{"compound": "h-WO₃", "space_group": "P6/mmm", "system": "electrons", "method": "r2SCAN+SOC", "remark": "The undoped crystal's own electrons and holes change the coefficient by 10 μV/K or more up to 10¹⁸ per cm³ at 900 K, and the second set's often at heavier doping and lower temperature too. Those values hang on the gap, and on giving electrons and holes the same relaxation time. r2SCAN usually makes a gap too narrow. HSE06 gives these bands a gap of 1.68 eV", "Seebeck coefficient at 900 K and a carrier concentration of 1e+18 cm⁻³ [uV/K]": -492, "Seebeck coefficient at 900 K and a carrier concentration of 1e+19 cm⁻³ [uV/K]": -444, "Seebeck coefficient at 900 K and a carrier concentration of 1e+20 cm⁻³ [uV/K]": -253, "Seebeck coefficient at 900 K and a carrier concentration of 1e+21 cm⁻³ [uV/K]": -74}
{"compound": "TlAlSiO₄", "space_group": "Pnma", "system": "electrons", "method": "HSE06+SOC", "Seebeck coefficient at 900 K and a carrier concentration of 1e+18 cm⁻³ [uV/K]": -561, "Seebeck coefficient at 900 K and a carrier concentration of 1e+19 cm⁻³ [uV/K]": -364, "Seebeck coefficient at 900 K and a carrier concentration of 1e+20 cm⁻³ [uV/K]": -178}
{"compound": "Y₆MoO₁₂", "space_group": "R3̄", "system": "holes", "method": "HSE06+SOC", "Seebeck coefficient at 900 K and a carrier concentration of 1e+18 cm⁻³ [uV/K]": 849, "Seebeck coefficient at 900 K and a carrier concentration of 1e+19 cm⁻³ [uV/K]": 650, "Seebeck coefficient at 900 K and a carrier concentration of 1e+20 cm⁻³ [uV/K]": 452, "Seebeck coefficient at 900 K and a carrier concentration of 1e+21 cm⁻³ [uV/K]": 252}
{"compound": "Ba₆BiP₃", "space_group": "P2₁/m", "system": "electrons", "method": "HSE06+SOC", "Seebeck coefficient at 900 K and a carrier concentration of 1e+18 cm⁻³ [uV/K]": -128, "Seebeck coefficient at 900 K and a carrier concentration of 1e+19 cm⁻³ [uV/K]": -430, "Seebeck coefficient at 900 K and a carrier concentration of 1e+20 cm⁻³ [uV/K]": -263, "Seebeck coefficient at 900 K and a carrier concentration of 1e+21 cm⁻³ [uV/K]": -94}
{"compound": "LaCuO₂", "space_group": "P6₃/mmc", "system": "holes", "method": "r2SCAN+SOC", "Seebeck coefficient at 900 K and a carrier concentration of 1e+18 cm⁻³ [uV/K]": 915, "Seebeck coefficient at 900 K and a carrier concentration of 1e+19 cm⁻³ [uV/K]": 717, "Seebeck coefficient at 900 K and a carrier concentration of 1e+20 cm⁻³ [uV/K]": 518, "Seebeck coefficient at 900 K and a carrier concentration of 1e+21 cm⁻³ [uV/K]": 320}
{"compound": "MgZrO₃", "space_group": "R3̄", "system": "electrons", "method": "HSE06+SOC", "Seebeck coefficient at 900 K and a carrier concentration of 1e+18 cm⁻³ [uV/K]": -848, "Seebeck coefficient at 900 K and a carrier concentration of 1e+19 cm⁻³ [uV/K]": -650, "Seebeck coefficient at 900 K and a carrier concentration of 1e+20 cm⁻³ [uV/K]": -451, "Seebeck coefficient at 900 K and a carrier concentration of 1e+21 cm⁻³ [uV/K]": -250}
{"compound": "C₁₄H₁₆N₁₄Zn", "space_group": "C2/m", "system": "holes", "method": "r2SCAN+SOC", "remark": "The holes are so heavy that they may hop rather than move in bands, which the calculation assumes", "Seebeck coefficient at 900 K and a carrier concentration of 1e+18 cm⁻³ [uV/K]": 768, "Seebeck coefficient at 900 K and a carrier concentration of 1e+19 cm⁻³ [uV/K]": 570, "Seebeck coefficient at 900 K and a carrier concentration of 1e+20 cm⁻³ [uV/K]": 371, "Seebeck coefficient at 900 K and a carrier concentration of 1e+21 cm⁻³ [uV/K]": 167}
{"compound": "PtTiO₄", "space_group": "I4₁md", "system": "holes", "method": "r2SCAN+SOC", "remark": "The undoped crystal's own electrons and holes change the coefficient by 10 μV/K or more up to 10¹⁹ per cm³ at 900 K, and the second set's often at heavier doping and lower temperature too. Those values hang on the gap, and on giving electrons and holes the same relaxation time. r2SCAN usually makes a gap too narrow. HSE06 gives these bands a gap of 2.34 eV", "Seebeck coefficient at 900 K and a carrier concentration of 1e+18 cm⁻³ [uV/K]": 168, "Seebeck coefficient at 900 K and a carrier concentration of 1e+19 cm⁻³ [uV/K]": 558, "Seebeck coefficient at 900 K and a carrier concentration of 1e+20 cm⁻³ [uV/K]": 379, "Seebeck coefficient at 900 K and a carrier concentration of 1e+21 cm⁻³ [uV/K]": 188}
{"compound": "YAlTiO₅", "space_group": "Pbam", "system": "holes", "method": "HSE06+SOC", "remark": "The holes are so heavy that they may hop rather than move in bands, which the calculation assumes", "Seebeck coefficient at 900 K and a carrier concentration of 1e+18 cm⁻³ [uV/K]": 867, "Seebeck coefficient at 900 K and a carrier concentration of 1e+19 cm⁻³ [uV/K]": 669, "Seebeck coefficient at 900 K and a carrier concentration of 1e+20 cm⁻³ [uV/K]": 471, "Seebeck coefficient at 900 K and a carrier concentration of 1e+21 cm⁻³ [uV/K]": 274}
{"compound": "ordered Mg₀.₅Cd₀.₅SiP₂", "space_group": "I4̄", "system": "holes", "method": "r2SCAN+SOC", "Seebeck coefficient at 900 K and a carrier concentration of 1e+18 cm⁻³ [uV/K]": 778, "Seebeck coefficient at 900 K and a carrier concentration of 1e+19 cm⁻³ [uV/K]": 580, "Seebeck coefficient at 900 K and a carrier concentration of 1e+20 cm⁻³ [uV/K]": 383, "Seebeck coefficient at 900 K and a carrier concentration of 1e+21 cm⁻³ [uV/K]": 189}
{"compound": "MgPdPt₂O₆", "space_group": "Cmmm", "system": "electrons", "method": "HSE06+SOC", "Seebeck coefficient at 900 K and a carrier concentration of 1e+18 cm⁻³ [uV/K]": -804, "Seebeck coefficient at 900 K and a carrier concentration of 1e+19 cm⁻³ [uV/K]": -606, "Seebeck coefficient at 900 K and a carrier concentration of 1e+20 cm⁻³ [uV/K]": -409, "Seebeck coefficient at 900 K and a carrier concentration of 1e+21 cm⁻³ [uV/K]": -220}
{"compound": "NaLa₂TaO₆", "space_group": "P2₁/c", "system": "holes", "method": "r2SCAN+SOC", "Seebeck coefficient at 900 K and a carrier concentration of 1e+18 cm⁻³ [uV/K]": 843, "Seebeck coefficient at 900 K and a carrier concentration of 1e+19 cm⁻³ [uV/K]": 645, "Seebeck coefficient at 900 K and a carrier concentration of 1e+20 cm⁻³ [uV/K]": 446, "Seebeck coefficient at 900 K and a carrier concentration of 1e+21 cm⁻³ [uV/K]": 248}
{"compound": "Te₂SO₇", "space_group": "Pmn2₁", "system": "electrons", "method": "r2SCAN+SOC", "Seebeck coefficient at 900 K and a carrier concentration of 1e+18 cm⁻³ [uV/K]": -778, "Seebeck coefficient at 900 K and a carrier concentration of 1e+19 cm⁻³ [uV/K]": -580, "Seebeck coefficient at 900 K and a carrier concentration of 1e+20 cm⁻³ [uV/K]": -382, "Seebeck coefficient at 900 K and a carrier concentration of 1e+21 cm⁻³ [uV/K]": -185}
{"compound": "LuBiO₃", "space_group": "C2/c", "system": "electrons", "method": "HSE06+SOC", "Seebeck coefficient at 900 K and a carrier concentration of 1e+18 cm⁻³ [uV/K]": -620, "Seebeck coefficient at 900 K and a carrier concentration of 1e+19 cm⁻³ [uV/K]": -423, "Seebeck coefficient at 900 K and a carrier concentration of 1e+20 cm⁻³ [uV/K]": -237, "Seebeck coefficient at 900 K and a carrier concentration of 1e+21 cm⁻³ [uV/K]": -98}
{"compound": "cristobalite SiO₂", "space_group": "P4₁2₁2", "system": "holes", "method": "HSE06+SOC", "Seebeck coefficient at 900 K and a carrier concentration of 1e+18 cm⁻³ [uV/K]": 825, "Seebeck coefficient at 900 K and a carrier concentration of 1e+19 cm⁻³ [uV/K]": 626, "Seebeck coefficient at 900 K and a carrier concentration of 1e+20 cm⁻³ [uV/K]": 430, "Seebeck coefficient at 900 K and a carrier concentration of 1e+21 cm⁻³ [uV/K]": 242}
{"compound": "SrCd₂As₂", "space_group": "P3̄m1", "system": "holes", "method": "HSE06+SOC", "Seebeck coefficient at 900 K and a carrier concentration of 1e+18 cm⁻³ [uV/K]": 558, "Seebeck coefficient at 900 K and a carrier concentration of 1e+19 cm⁻³ [uV/K]": 393, "Seebeck coefficient at 900 K and a carrier concentration of 1e+20 cm⁻³ [uV/K]": 213, "Seebeck coefficient at 900 K and a carrier concentration of 1e+21 cm⁻³ [uV/K]": 90}
{"compound": "cubic elpasolite Cs₂KYF₆", "system": "electrons", "method": "HSE06+SOC", "Seebeck coefficient at 900 K and a carrier concentration of 1e+18 cm⁻³ [uV/K]": -541, "Seebeck coefficient at 900 K and a carrier concentration of 1e+19 cm⁻³ [uV/K]": -345, "Seebeck coefficient at 900 K and a carrier concentration of 1e+20 cm⁻³ [uV/K]": -161}
{"compound": "L-SbOF", "space_group": "Pnma", "system": "holes", "method": "r2SCAN+SOC", "Seebeck coefficient at 900 K and a carrier concentration of 1e+18 cm⁻³ [uV/K]": 676, "Seebeck coefficient at 900 K and a carrier concentration of 1e+19 cm⁻³ [uV/K]": 478, "Seebeck coefficient at 900 K and a carrier concentration of 1e+20 cm⁻³ [uV/K]": 282, "Seebeck coefficient at 900 K and a carrier concentration of 1e+21 cm⁻³ [uV/K]": 110}
{"compound": "half-Heusler ScAuSn", "space_group": "F-43m", "system": "electrons", "method": "HSE06+SOC", "Seebeck coefficient at 900 K and a carrier concentration of 1e+18 cm⁻³ [uV/K]": -34, "Seebeck coefficient at 900 K and a carrier concentration of 1e+19 cm⁻³ [uV/K]": -56, "Seebeck coefficient at 900 K and a carrier concentration of 1e+20 cm⁻³ [uV/K]": -184, "Seebeck coefficient at 900 K and a carrier concentration of 1e+21 cm⁻³ [uV/K]": -108}
{"compound": "Li₃Zn₂SbO₆", "space_group": "C2/m", "system": "holes", "method": "r2SCAN+SOC", "Seebeck coefficient at 900 K and a carrier concentration of 1e+18 cm⁻³ [uV/K]": 888, "Seebeck coefficient at 900 K and a carrier concentration of 1e+19 cm⁻³ [uV/K]": 690, "Seebeck coefficient at 900 K and a carrier concentration of 1e+20 cm⁻³ [uV/K]": 492, "Seebeck coefficient at 900 K and a carrier concentration of 1e+21 cm⁻³ [uV/K]": 296}
{"compound": "TiGe2O6", "space_group": "C2/c", "system": "electrons", "method": "HSE06+SOC", "Seebeck coefficient at 900 K and a carrier concentration of 1e+18 cm⁻³ [uV/K]": -805, "Seebeck coefficient at 900 K and a carrier concentration of 1e+19 cm⁻³ [uV/K]": -607, "Seebeck coefficient at 900 K and a carrier concentration of 1e+20 cm⁻³ [uV/K]": -409, "Seebeck coefficient at 900 K and a carrier concentration of 1e+21 cm⁻³ [uV/K]": -218}
{"compound": "ZnCo2Se4", "space_group": "Fd-3m", "system": "holes", "method": "HSE06+SOC", "Seebeck coefficient at 900 K and a carrier concentration of 1e+18 cm⁻³ [uV/K]": 195, "Seebeck coefficient at 900 K and a carrier concentration of 1e+19 cm⁻³ [uV/K]": 443, "Seebeck coefficient at 900 K and a carrier concentration of 1e+20 cm⁻³ [uV/K]": 264, "Seebeck coefficient at 900 K and a carrier concentration of 1e+21 cm⁻³ [uV/K]": 100}
{"compound": "SrZn₂N₂", "space_group": "P3̄m1", "system": "holes", "method": "r2SCAN+SOC", "remark": "The undoped crystal's own electrons and holes change the coefficient by 10 μV/K or more up to 10¹⁸ per cm³ at 900 K, and the second set's often at heavier doping and lower temperature too. Those values hang on the gap, and on giving electrons and holes the same relaxation time. r2SCAN usually makes a gap too narrow. HSE06 gives these bands a gap of 1.65 eV", "Seebeck coefficient at 900 K and a carrier concentration of 1e+18 cm⁻³ [uV/K]": 620, "Seebeck coefficient at 900 K and a carrier concentration of 1e+19 cm⁻³ [uV/K]": 524, "Seebeck coefficient at 900 K and a carrier concentration of 1e+20 cm⁻³ [uV/K]": 330, "Seebeck coefficient at 900 K and a carrier concentration of 1e+21 cm⁻³ [uV/K]": 158}
{"compound": "Ca₄GeN₄", "space_group": "P2₁/c", "system": "electrons", "method": "r2SCAN+SOC", "Seebeck coefficient at 900 K and a carrier concentration of 1e+18 cm⁻³ [uV/K]": -523, "Seebeck coefficient at 900 K and a carrier concentration of 1e+19 cm⁻³ [uV/K]": -327, "Seebeck coefficient at 900 K and a carrier concentration of 1e+20 cm⁻³ [uV/K]": -148}
{"compound": "InSeF", "space_group": "C2/m", "system": "holes", "method": "HSE06+SOC", "Seebeck coefficient at 900 K and a carrier concentration of 1e+18 cm⁻³ [uV/K]": 698, "Seebeck coefficient at 900 K and a carrier concentration of 1e+19 cm⁻³ [uV/K]": 499, "Seebeck coefficient at 900 K and a carrier concentration of 1e+20 cm⁻³ [uV/K]": 302, "Seebeck coefficient at 900 K and a carrier concentration of 1e+21 cm⁻³ [uV/K]": 111}
{"compound": "fluorite-type BaCl₂", "system": "holes", "method": "r2SCAN+SOC", "Seebeck coefficient at 900 K and a carrier concentration of 1e+18 cm⁻³ [uV/K]": 891, "Seebeck coefficient at 900 K and a carrier concentration of 1e+19 cm⁻³ [uV/K]": 693, "Seebeck coefficient at 900 K and a carrier concentration of 1e+20 cm⁻³ [uV/K]": 495, "Seebeck coefficient at 900 K and a carrier concentration of 1e+21 cm⁻³ [uV/K]": 299}
{"compound": "chalcopyrite ZnSiN₂", "system": "holes", "method": "r2SCAN+SOC", "Seebeck coefficient at 900 K and a carrier concentration of 1e+18 cm⁻³ [uV/K]": 841, "Seebeck coefficient at 900 K and a carrier concentration of 1e+19 cm⁻³ [uV/K]": 643, "Seebeck coefficient at 900 K and a carrier concentration of 1e+20 cm⁻³ [uV/K]": 446, "Seebeck coefficient at 900 K and a carrier concentration of 1e+21 cm⁻³ [uV/K]": 256}
{"compound": "Ag₆SeSF₂", "space_group": "P1", "system": "holes", "method": "r2SCAN+SOC", "remark": "The undoped crystal's own electrons and holes change the coefficient by 10 μV/K or more up to 10¹⁸ per cm³ at 600 K and up to 10¹⁹ at 900 K, and the second set's often at heavier doping and lower temperature too. Those values, of which some even have their sign reversed, hang on the gap, and on giving electrons and holes the same relaxation time. r2SCAN usually makes a gap too narrow. HSE06 gives these bands a gap of 1.28 eV", "Seebeck coefficient at 900 K and a carrier concentration of 1e+18 cm⁻³ [uV/K]": -20, "Seebeck coefficient at 900 K and a carrier concentration of 1e+19 cm⁻³ [uV/K]": 450, "Seebeck coefficient at 900 K and a carrier concentration of 1e+20 cm⁻³ [uV/K]": 303, "Seebeck coefficient at 900 K and a carrier concentration of 1e+21 cm⁻³ [uV/K]": 120}
{"compound": "RhAsS4", "space_group": "C2/m", "system": "electrons", "method": "HSE06+SOC", "Seebeck coefficient at 900 K and a carrier concentration of 1e+18 cm⁻³ [uV/K]": -738, "Seebeck coefficient at 900 K and a carrier concentration of 1e+19 cm⁻³ [uV/K]": -546, "Seebeck coefficient at 900 K and a carrier concentration of 1e+20 cm⁻³ [uV/K]": -353, "Seebeck coefficient at 900 K and a carrier concentration of 1e+21 cm⁻³ [uV/K]": -184}
{"compound": "AgScTe₂", "space_group": "P3̄m1", "system": "electrons", "method": "HSE06+SOC", "Seebeck coefficient at 900 K and a carrier concentration of 1e+18 cm⁻³ [uV/K]": 27, "Seebeck coefficient at 900 K and a carrier concentration of 1e+19 cm⁻³ [uV/K]": -380, "Seebeck coefficient at 900 K and a carrier concentration of 1e+20 cm⁻³ [uV/K]": -318, "Seebeck coefficient at 900 K and a carrier concentration of 1e+21 cm⁻³ [uV/K]": -146}
{"compound": "Cu₂MgO₄", "space_group": "I4₁/a", "system": "holes", "method": "r2SCAN+SOC", "remark": "The undoped crystal's own electrons and holes change the coefficient by 10 μV/K or more up to 10¹⁸ per cm³ at 600 K and up to 10¹⁹ at 900 K, and the second set's often at heavier doping and lower temperature too. Those values, of which some even have their sign reversed, hang on the gap, and on giving electrons and holes the same relaxation time. r2SCAN usually makes a gap too narrow; The holes are so heavy that they may hop rather than move in bands, which the calculation assumes", "Seebeck coefficient at 900 K and a carrier concentration of 1e+18 cm⁻³ [uV/K]": -331, "Seebeck coefficient at 900 K and a carrier concentration of 1e+19 cm⁻³ [uV/K]": 183, "Seebeck coefficient at 900 K and a carrier concentration of 1e+20 cm⁻³ [uV/K]": 458, "Seebeck coefficient at 900 K and a carrier concentration of 1e+21 cm⁻³ [uV/K]": 269}
{"compound": "AlPO4", "space_group": "P6222", "system": "electrons", "method": "HSE06+SOC", "Seebeck coefficient at 900 K and a carrier concentration of 1e+18 cm⁻³ [uV/K]": -558, "Seebeck coefficient at 900 K and a carrier concentration of 1e+19 cm⁻³ [uV/K]": -362, "Seebeck coefficient at 900 K and a carrier concentration of 1e+20 cm⁻³ [uV/K]": -178}